compound	case	functional	remark	result
gaseous GeH2(SiH3)⁻	singlet, anion of: dihydrido(silyl)germanium	ωB97X-D3(BJ)	-	E_ZPE 1.009 eV; lowest vibrational frequency in the harmonic approximation 163 cm^-1; maximum harmonic vibrational wavenumber 2108 cm^-1
hexagonal gallium nitride	vacancy-manganese pair (V_Ga–Mn_Ga), total magnetic moment 3 μB for q = -2 and 4 μB for q = -3	DFT-HSE06	from an extrapolated curve; such barriers missed their lab check, and real ones can be far lower	classical hole capture barrier at charge -3 from the configuration coordinate diagram 1.42 eV